Calculations on an O atom (bonded to 1 In and 2 Zn; to 1 In and 3 Zn without the defect; 3.70 Å from the defect) at an O vacancy (charge 0; the missing O was bonded to 1 Ga and 2 Zn; nearest metals Zn at 1.6 Å, Ga at 1.7 Å, Zn at 1.8 Å, Zn at 2.7 Å and Zn at 3.3 Å) in amorphous InGaZnO4 with LAK on r²SCAN geometries (remark: such values missed their lab check; a learned potential made the glass) yield a ¹⁷O NMR quadrupolar coupling parameter C_Q of 4.45 MHz.